Calculated properties

a-InGaZnO₄ (cooling rate 3 K/ps), Zn atom (bonded to 4 O; 2.69 Å from the defect) at an O vacancy (charge +2; the missing O was bonded to 1 In and 2 Ga; nearest metals Ga at 2.4 Å, Zn at 2.7 Å, Ga at 2.7 Å, In at 2.8 Å and Zn at 2.8 Å) by LAK on r²SCAN geometries (remark: such values missed their lab check; a learned potential made the glass) => quadrupole coupling C_Q of ⁶⁷Zn 32.2 MHz